formula, symmetry, method, energy of formation [eV/atom]
TmMn6Al6, Imm2, r2SCAN meta-GGA, -0.31